DFT results

When CoCp(CO)2 adsorbed on Co/Si-terminated CoSi(100) precovered with 1.9 (Cp) per nm² (1.56 nm² cell) is calculated with rev-vdW-DF2 (remark: an adsorbed state may be short-lived), the longest carbon-carbon bond length in the adsorbate is 1.44 Å and the d$_{max}$(C-O) within the adsorbate is 1.22 Å.